Relaxed structures from a DFT study of Cu on In's site at the perfect screw dislocation in InP (F-43m)

They can include metastable forms and reference structures, such as a clean host or a free molecule. Learned potentials proposed many of the starting structures, and made any amorphous part.

The host after the guest has left (288 In and 288 P atoms), relaxed in r2SCAN:
576
Lattice="22.1075 -20.4519 2.0873 21.4886 20.4519 -2.0897 0 0 16.707" pbc="T T T"
In 31.324 10.655 -1.03
P 14.398 9.727 -0.774
P 28.895 9.871 -0.806
In 14.392 7.171 -0.698
P 26.492 6.43 -0.633
P 21.656 9.804 -0.572
In 16.806 10.594 -0.626
In 24.062 10.679 -0.622
P 16.803 13.149 -0.577
In 26.464 14.115 -0.646
P 19.256 6.372 -0.548
In 21.659 7.249 -0.537
P 24.058 13.236 -0.54
In 19.205 14.026 -0.494
P 19.178 16.579 -0.317
In 21.575 17.465 -0.308
In 42.384 0.417 0.048
P 21.479 20.009 0.013
P 40.007 -0.483 0.06
In 6.022 0.502 0.113
P 26.756 -3.784 0.389
In 14.699 -3.075 0.405
P 5.921 3.041 0.417
In 37.436 3.745 0.449
In 29.171 -2.901 0.483
P 35.032 2.815 0.606
P 12.348 -4.044 0.733
In 8.329 3.854 0.677
In 12.289 -6.561 0.815
P 8.334 6.421 0.782
P 31.634 -7.228 0.858
In 32.556 7.239 0.904
P 10.755 9.783 1.02
P 32.553 9.799 1.022
In 10.752 7.218 1.13
P 9.84 -7.241 1.18
In 34.04 -6.406 1.245
P 30.105 6.533 1.24
P 34.005 -3.829 1.305
In 30.061 4.002 1.292
In 13.171 10.614 1.271
In 27.688 10.723 1.312
P 13.23 2.888 1.372
P 15.623 6.33 1.415
P 27.697 13.28 1.41
P 11.148 -0.613 1.514
In 18.028 7.202 1.523
In 25.278 7.284 1.463
P 18.027 9.758 1.47
P 25.283 9.842 1.453
In 20.432 10.633 1.518
In 15.575 14.014 1.493
P 4.949 -3.781 1.643
In 7.345 -2.873 1.562
P 27.701 3.059 1.593
In 15.627 3.774 1.574
P 22.873 6.41 1.559
P 20.426 13.187 1.583
In 22.829 14.065 1.568
In 36.428 -3.036 1.66
P 20.492 2.965 1.722
In 22.888 3.857 1.7
P 22.797 16.616 1.75
In 27.694 0.513 1.888
P 36.249 -0.497 2.037
P 25.336 -0.408 2.024
In 13.457 0.381 1.994
In 20.566 0.421 2.048
P 18.182 -0.472 2.102
In 38.68 0.368 2.124
In 2.371 0.457 2.099
P 7.242 -0.354 2.173
P 20.817 -17.485 2.41
In 23.215 -16.597 2.414
P 23.106 -3.832 2.38
In 18.279 -3.02 2.378
In 25.508 -2.947 2.429
P 15.881 -3.895 2.52
P 38.658 2.915 2.507
In 4.72 3.881 2.522
P 23.187 -14.042 2.563
In 18.338 -13.261 2.604
In 25.594 -13.174 2.642
In 20.742 -9.823 2.611
P 20.733 -7.265 2.553
In 23.14 -6.388 2.562
P 15.927 -14.139 2.704
P 18.333 -10.7 2.664
P 25.591 -10.614 2.668
P 27.997 -7.183 2.716
In 15.896 -6.449 2.662
P 30.417 -3.772 2.678
In 11.038 -3.016 2.693
In 27.999 -9.741 2.81
P 9.556 3.125 2.835
In 33.82 3.759 2.784
In 13.491 -9.853 2.882
P 13.491 -7.3 2.919
In 30.419 -6.341 2.899
P 33.779 6.327 2.93
In 9.488 0.59 3.086
In 31.335 10.678 3.149
In 8.631 -6.324 3.314
P 31.34 3.139 3.304
P 11.989 6.344 3.266
P 35.269 -7.276 3.351
In 32.787 -2.987 3.398
In 11.99 3.774 3.386
In 28.884 7.344 3.354
P 14.396 9.749 3.379
P 28.903 9.89 3.382
P 8.666 -3.753 3.515
In 14.4 7.19 3.469
In 16.805 10.608 3.542
In 26.46 14.104 3.532
P 19.244 6.357 3.628
P 26.488 6.459 3.556
In 21.648 7.241 3.642
P 21.65 9.796 3.604
In 24.056 10.672 3.555
P 16.799 13.165 3.582
P 24.054 13.227 3.634
P 37.649 -3.882 3.747
In 31.082 0.692 3.669
P 16.851 2.914 3.709
In 26.48 3.908 3.676
In 19.204 14.034 3.674
In 3.706 -2.948 3.778
P 24.096 3.01 3.808
In 19.256 3.801 3.782
P 19.175 16.588 3.843
In 40.052 -3.017 3.865
In 21.573 17.471 3.862
P 28.857 -0.402 4.032
P 21.793 -0.445 4.137
In 16.881 0.379 4.126
In 24.164 0.463 4.096
P 14.446 -0.49 4.241
P 39.935 -0.471 4.182
P 3.541 -0.415 4.165
In 42.34 0.412 4.197
In 5.91 0.459 4.246
P 21.47 20.016 4.166
In 35.09 0.322 4.258
In 21.894 -2.991 4.449
P 24.427 -17.448 4.486
In 19.576 -16.653 4.518
P 19.497 -3.877 4.474
In 19.522 -6.431 4.639
P 26.737 -3.784 4.573
In 14.632 -3.034 4.581
P 32.817 -0.73 4.572
P 5.947 3.02 4.592
In 37.427 3.758 4.641
P 19.556 -14.094 4.678
P 26.808 -14.015 4.736
In 21.964 -13.212 4.658
P 21.959 -10.653 4.702
In 24.369 -9.779 4.743
P 17.118 -7.307 4.733
P 24.362 -7.219 4.671
In 29.154 -2.928 4.685
In 14.715 -13.291 4.827
In 17.122 -9.864 4.766
In 26.774 -6.346 4.776
P 35.02 2.866 4.811
In 29.216 -13.159 4.923
P 14.715 -10.736 4.923
P 29.219 -10.602 4.915
P 12.193 -3.776 4.884
In 8.329 3.967 4.896
P 31.649 -7.226 5.035
In 12.233 -6.368 4.985
P 8.321 6.499 4.968
In 32.565 7.212 5.074
In 31.641 -9.787 5.153
P 10.761 9.789 5.192
P 32.551 9.776 5.189
In 10.759 7.229 5.3
P 9.835 -7.209 5.363
In 34.072 -6.447 5.446
In 30.07 3.933 5.448
P 30.122 6.471 5.399
P 34.057 -3.905 5.511
In 13.184 10.589 5.452
In 27.677 10.713 5.498
P 13.213 2.824 5.583
P 15.613 6.307 5.584
P 18.022 9.753 5.637
P 25.271 9.843 5.637
P 27.677 13.265 5.597
In 7.367 -2.92 5.714
P 22.865 6.41 5.738
In 18.019 7.194 5.697
In 25.266 7.289 5.653
In 20.428 10.633 5.692
In 15.591 14.003 5.673
In 22.832 14.07 5.74
P 4.955 -3.796 5.814
P 27.694 3.052 5.77
In 15.614 3.745 5.76
P 20.427 13.191 5.751
In 36.444 -3.043 5.861
P 20.485 2.964 5.895
In 22.879 3.857 5.881
P 22.81 16.626 5.915
In 9.461 0.553 6.036
In 27.696 0.514 6.102
P 18.183 -0.485 6.191
P 25.338 -0.408 6.222
In 20.561 0.417 6.175
P 36.365 -0.507 6.303
P 7.124 -0.414 6.297
In 38.749 0.372 6.33
In 2.372 0.458 6.293
In 13.347 0.343 6.428
In 18.264 -3.028 6.533
P 20.798 -17.491 6.582
In 23.199 -16.607 6.585
P 23.108 -3.831 6.57
In 25.511 -2.947 6.624
P 23.185 -14.049 6.737
P 20.733 -7.264 6.738
In 23.141 -6.388 6.744
P 15.869 -3.913 6.65
P 38.664 2.918 6.688
In 4.716 3.878 6.669
In 18.334 -13.257 6.784
In 25.593 -13.171 6.818
P 18.331 -10.697 6.849
P 25.593 -10.613 6.842
In 20.741 -9.822 6.791
In 15.891 -6.467 6.818
P 15.923 -14.131 6.897
P 28.013 -7.187 6.89
P 30.454 -3.764 6.853
In 13.485 -9.867 7.015
In 28.007 -9.75 6.982
P 13.478 -7.31 7.012
P 9.544 2.987 6.963
In 33.82 3.771 6.989
In 30.438 -6.333 7.074
In 11.04 -3.129 7.125
P 33.778 6.339 7.123
In 31.324 10.639 7.324
P 11.973 6.337 7.437
P 35.298 -7.314 7.541
In 8.606 -6.35 7.507
P 31.359 3.068 7.463
In 11.941 3.773 7.536
In 28.893 7.293 7.523
In 32.848 -2.944 7.555
P 11.145 -0.614 7.607
In 14.397 7.158 7.642
P 14.405 9.71 7.551
P 28.898 9.844 7.55
P 8.613 -3.793 7.729
P 26.485 6.442 7.732
In 16.807 10.589 7.717
In 24.054 10.683 7.738
In 26.457 14.122 7.713
P 19.25 6.373 7.805
In 21.653 7.252 7.822
P 21.648 9.807 7.783
P 16.813 13.144 7.757
P 24.051 13.24 7.816
In 19.213 14.025 7.85
P 37.684 -3.897 7.93
In 3.72 -2.931 7.945
In 31.224 0.605 7.926
P 16.884 2.928 7.891
In 26.481 3.893 7.871
In 40.077 -3.022 8.044
P 24.089 3.005 7.985
In 19.277 3.822 7.962
P 19.198 16.578 8.018
In 21.592 17.467 8.034
P 28.933 -0.409 8.187
P 3.626 -0.393 8.336
P 21.732 -0.441 8.31
In 17.092 0.4 8.294
In 24.112 0.457 8.271
P 21.505 20.014 8.325
P 14.763 -0.539 8.39
P 39.999 -0.477 8.367
In 42.378 0.42 8.37
In 35.12 0.301 8.457
In 6.025 0.501 8.457
P 19.469 -3.87 8.646
In 21.869 -2.986 8.622
P 24.42 -17.446 8.658
In 19.577 -16.646 8.699
In 21.966 -13.212 8.83
P 24.372 -7.22 8.847
In 19.505 -6.425 8.814
P 26.762 -3.786 8.755
In 14.696 -3.079 8.758
P 5.92 3.038 8.766
In 37.423 3.752 8.82
P 19.559 -14.09 8.853
P 26.808 -14.018 8.911
P 21.964 -10.654 8.877
In 17.108 -9.854 8.945
In 24.374 -9.779 8.92
P 17.097 -7.294 8.912
In 26.785 -6.348 8.948
In 29.186 -2.931 8.861
In 14.707 -13.263 9.014
P 32.905 -0.816 8.963
P 35.02 2.851 9.006
In 8.328 3.848 9.027
In 29.211 -13.148 9.13
P 14.691 -10.698 9.1
P 29.219 -10.595 9.102
P 12.345 -4.05 9.086
P 8.331 6.413 9.132
P 31.663 -7.234 9.209
In 12.285 -6.568 9.167
In 31.647 -9.795 9.33
In 32.561 7.211 9.266
P 10.758 9.764 9.37
P 32.55 9.775 9.374
P 9.838 -7.254 9.533
In 10.749 7.203 9.481
In 34.094 -6.473 9.622
In 30.105 3.885 9.64
P 30.127 6.435 9.57
In 13.193 10.535 9.622
P 34.099 -3.938 9.686
P 13.229 2.886 9.725
In 27.686 10.718 9.66
P 15.618 6.329 9.768
In 25.275 7.284 9.833
P 18.021 9.758 9.822
P 25.279 9.842 9.811
P 27.694 13.277 9.761
In 15.604 13.975 9.848
In 7.341 -2.873 9.916
P 11.147 -0.614 9.869
P 27.711 3.025 9.943
In 15.626 3.773 9.927
P 22.87 6.41 9.916
In 18.024 7.201 9.878
In 20.426 10.635 9.874
P 20.42 13.19 9.938
In 22.823 14.07 9.924
P 4.942 -3.774 9.998
In 36.475 -3.068 10.042
P 20.493 2.967 10.08
In 22.892 3.856 10.07
P 22.794 16.622 10.107
In 27.702 0.478 10.234
In 13.456 0.379 10.347
P 25.329 -0.415 10.367
In 20.566 0.422 10.4
In 2.391 0.461 10.433
P 18.181 -0.472 10.454
P 36.459 -0.515 10.46
P 7.237 -0.353 10.524
In 38.826 0.385 10.5
P 23.099 -3.836 10.731
In 18.275 -3.02 10.73
P 20.812 -17.484 10.757
In 23.211 -16.597 10.763
In 25.5 -2.951 10.786
P 23.186 -14.042 10.913
P 20.729 -7.267 10.904
In 23.135 -6.392 10.911
P 15.878 -3.899 10.873
P 38.682 2.929 10.864
In 4.723 3.881 10.872
In 18.334 -13.259 10.959
In 25.594 -13.174 10.992
P 18.33 -10.699 11.017
P 25.596 -10.613 11.019
In 20.739 -9.825 10.962
In 15.891 -6.454 11.014
P 30.5 -3.764 11.039
In 11.036 -3.019 11.045
P 15.924 -14.134 11.068
P 28.021 -7.177 11.069
In 13.486 -9.865 11.235
In 28.006 -9.737 11.16
In 30.455 -6.337 11.246
P 9.553 3.122 11.188
In 33.784 3.745 11.18
P 13.487 -7.31 11.271
P 33.778 6.324 11.305
In 9.484 0.588 11.441
In 31.334 10.674 11.495
P 11.987 6.338 11.622
P 35.324 -7.378 11.697
In 8.627 -6.327 11.665
P 31.346 3.043 11.681
In 11.988 3.769 11.74
In 28.898 7.312 11.676
P 28.907 9.865 11.714
In 32.921 -3.024 11.767
In 14.402 7.173 11.834
P 14.399 9.727 11.757
P 8.663 -3.754 11.867
P 26.502 6.43 11.904
In 16.806 10.592 11.904
In 24.052 10.675 11.911
In 26.457 14.106 11.883
P 19.241 6.358 11.983
In 21.645 7.241 11.999
P 21.645 9.798 11.96
P 16.806 13.147 11.952
P 24.05 13.231 11.99
In 19.207 14.028 12.039
P 37.722 -3.927 12.097
In 3.703 -2.942 12.135
P 16.849 2.918 12.066
In 19.255 3.802 12.139
In 26.531 3.872 12.062
In 40.106 -3.028 12.217
P 24.123 3.007 12.165
P 19.184 16.581 12.218
In 21.579 17.473 12.228
P 28.821 -0.503 12.326
In 24.167 0.459 12.447
P 40.082 -0.48 12.524
P 3.536 -0.409 12.518
P 21.794 -0.446 12.487
In 16.883 0.381 12.48
In 42.45 0.423 12.542
P 21.492 20.018 12.549
P 14.448 -0.49 12.595
In 35.351 0.378 12.6
In 5.907 0.46 12.6
In 30.977 0.749 12.746
P 24.431 -17.446 12.832
P 19.493 -3.877 12.825
In 21.889 -2.992 12.799
In 19.593 -16.64 12.873
P 26.716 -3.819 12.923
In 14.632 -3.034 12.934
P 5.946 3.022 12.946
P 19.564 -14.084 13.03
In 21.97 -13.21 13.009
P 24.351 -7.232 13.02
In 19.52 -6.431 12.99
In 29.133 -2.986 12.997
In 37.458 3.785 12.999
P 26.806 -14.017 13.087
P 21.957 -10.653 13.053
In 17.12 -9.862 13.119
In 24.367 -9.788 13.093
P 17.116 -7.305 13.086
In 26.761 -6.372 13.12
P 33.088 -0.696 13.052
In 14.709 -13.289 13.19
P 12.192 -3.777 13.235
P 35.059 2.895 13.187
In 8.328 3.966 13.249
In 29.214 -13.168 13.273
P 14.714 -10.733 13.279
P 29.215 -10.613 13.267
In 12.232 -6.369 13.335
P 8.319 6.497 13.323
P 31.651 -7.256 13.388
In 32.562 7.244 13.425
In 31.639 -9.813 13.502
P 32.555 9.804 13.543
P 10.758 9.785 13.551
P 9.834 -7.212 13.711
P 30.119 6.52 13.749
In 10.758 7.225 13.656
In 34.105 -6.582 13.766
P 34.161 -4.07 13.806
In 30.158 3.985 13.833
In 13.182 10.577 13.827
In 27.683 10.705 13.832
P 13.211 2.825 13.939
P 27.68 13.259 13.94
P 15.611 6.308 13.953
In 25.278 7.279 13.995
P 18.022 9.75 14.002
P 25.276 9.835 13.982
In 15.587 13.985 14.038
In 7.363 -2.918 14.068
P 27.775 2.996 14.128
In 15.612 3.745 14.119
P 22.873 6.405 14.087
In 18.018 7.192 14.057
In 20.428 10.632 14.051
P 20.427 13.189 14.117
In 22.831 14.071 14.1
P 4.951 -3.794 14.17
In 36.502 -3.094 14.188
P 20.492 2.965 14.247
In 22.889 3.851 14.231
P 22.807 16.626 14.283
In 27.705 0.414 14.435
In 9.456 0.554 14.393
P 18.188 -0.482 14.545
In 20.568 0.417 14.529
P 36.619 -0.549 14.574
P 25.317 -0.421 14.58
P 7.117 -0.412 14.655
In 38.941 0.394 14.652
In 2.389 0.46 14.663
In 13.347 0.344 14.782
P 20.824 -17.483 14.932
In 23.219 -16.598 14.937
P 23.098 -3.838 14.919
In 18.267 -3.025 14.887
P 15.872 -3.907 15.004
In 25.498 -2.956 14.971
P 38.707 2.926 15.032
In 4.721 3.88 15.026
P 23.192 -14.044 15.09
In 18.348 -13.243 15.136
In 20.745 -9.818 15.144
P 20.731 -7.262 15.09
In 23.138 -6.392 15.095
In 25.597 -13.173 15.173
P 18.336 -10.686 15.202
P 25.587 -10.618 15.195
P 27.989 -7.211 15.239
In 15.895 -6.46 15.172
P 30.411 -3.816 15.193
P 15.941 -14.109 15.253
In 28.001 -9.768 15.335
P 33.067 -0.696 15.308
P 9.542 2.989 15.319
In 13.49 -9.852 15.368
P 13.481 -7.297 15.365
In 30.409 -6.376 15.416
In 33.836 3.843 15.355
In 11.042 -3.128 15.478
In 30.98 0.8 15.529
P 33.796 6.398 15.472
In 32.857 -3.196 15.778
P 11.972 6.341 15.795
P 35.289 -7.326 15.924
In 8.607 -6.349 15.856
P 31.394 3.261 15.948
In 11.94 3.776 15.892
In 28.883 7.326 15.868
P 11.145 -0.613 15.96
P 8.614 -3.792 16.08
P 16.885 2.927 16.246
In 26.508 3.871 16.178
P 37.676 -3.916 16.302
In 3.718 -2.931 16.306
P 24.104 3.004 16.333
In 19.278 3.821 16.312
In 40.068 -3.025 16.409
In 35.203 0.305 16.533
P 28.981 -0.377 16.609
In 17.095 0.4 16.648
In 24.115 0.457 16.629
P 14.765 -0.536 16.744
P 3.623 -0.394 16.711
P 21.736 -0.44 16.669
P 24.427 -17.442 17.016
P 19.473 -3.865 17
In 21.873 -2.985 16.976
In 19.61 -16.63 17.05
P 19.573 -14.078 17.206
In 21.978 -13.204 17.185
P 21.967 -10.648 17.231
P 24.368 -7.218 17.2
In 19.512 -6.42 17.169
P 26.811 -14.015 17.268
In 17.119 -9.84 17.3
In 24.376 -9.776 17.274
P 17.104 -7.283 17.267
In 26.779 -6.345 17.297
In 14.725 -13.23 17.364
In 29.213 -13.146 17.486
P 14.702 -10.672 17.455
P 29.216 -10.594 17.459
In 31.644 -9.792 17.686
